DFT results

With PBEsol on HSE06 geometries, we obtain for a N vacancy neighboring a Be-on-B substitution in cubic BN (space group F-43m) (charge -1, spin 1/2, about Cs symmetry, nucleus: B with 4 N at 1.54 to 1.57 Å, 2.48 Å from the atom with the most spin, mean of 2 alike) an a_iso(¹¹B) of 16.6 MHz, a b(¹¹B) (A∥ = a + 2b) of 1.61 MHz, a nuclear quadrupole coupling constant of ¹¹B of -0.23 MHz and a spin density integrated over the atom's Voronoi cell of 0.018 electrons.